{"formula": "trigonal NaCu₄S₄ (sodium copper sulfide)", "sg": "P3̄m1", "case": "wavelength: 633, thickness: 10", "xc": "r2SCAN+rVV10", "CIE 1976 colour parameter b*": -12, "chroma C*": 12, "solar-weighted absorptance of a planar surface [%]": 67, "daylight transmittance at a film thickness of 10 nm [%]": 80, "width of the hyperbolic energy window [eV]": 0.68, "633 nm reflectivity contrast between light polarizations [points]": 11}